compound & system & method & remark & result \\
\hline
H-terminated Ge(110) (one H per surface Ge atom) & etch step (*Ge)(*GeH)2Ge(NH2) + HF(g) → (*Ge)(*GeH)GeF(NH2) + *GeH2 (HF breaking the Ge-Ge chain bond), periodic slab with a lateral area of 1.36 nm² & transition-state theory on HSE06-D3(BJ)//r2SCAN+rVV10 & r2SCAN+rVV10 missed its lab check on barriers & log10 of the rate of crossing the barrier in s⁻¹ (from the gas at 1 Torr, per free site, 25 °C) -28.5; log10 of the rate of crossing the barrier in s⁻¹ (from the gas at 1 Torr, per free site, 250 °C) -15.2; log10 of the rate of crossing the barrier in s⁻¹ (from the gas at 1 Torr, per free site, 600 °C) -8.0; log10 of the rate constant of crossing the barrier in s⁻¹ (from the adsorbed state, 25 °C) -27.6; log10 of the rate constant of crossing the barrier in s⁻¹ (from the adsorbed state, 250 °C) -10.4; log10 of the rate constant of crossing the barrier in s⁻¹ (from the adsorbed state, 600 °C) -1.1 \\
α-cristobalite SiO2(101) with 4.9 single silanols per nm² & reaction O-GaEt2* + H2 → O-GaHEt* + C2H6 (co-reactant's ligand exchange; following O-H* + GaEt3 → O-GaEt2* + C2H6; the grafted Ga is bonded to one O and one OH of the surface), 1.63 nm² cell & transition-state theory on rev-vdW-DF2//r2SCAN+rVV10 & r2SCAN+rVV10 missed its lab check on barriers & log10 of the rate of crossing the barrier in s⁻¹ (from the gas at 1 Torr, per free site, 100 °C) -19.7; log10 of the rate of crossing the barrier in s⁻¹ (from the gas at 1 Torr, per free site, 200 °C) -14.6; log10 of the rate of crossing the barrier in s⁻¹ (from the gas at 1 Torr, per free site, 300 °C) -11.3; log10 of the rate of crossing the barrier in s⁻¹ (from the gas at 1 Torr, per free site, 400 °C) -8.9 \\